Calculations on BiMgS2Br [C2/m] with r2SCAN shifted to the HSE06 gap + spin-orbit coupling yield a refractive index (589 nm, 37° from c) of 2.67, a principal refractive index at 589 nm (39° from a) of 3.03 and an index of refraction for b-polarized light (589 nm) of 3.12.
With r2SCAN+U+rVV10 shifted to the HSE06 gap, we obtain for FeGaCl5 [C2/c] an index of refraction at 589 nm approximately perpendicular to the bc-plane of 1.81, an index of refraction for b-polarized light (589 nm) of 1.83 and a refractive index (589 nm, 9° from c) of 1.87.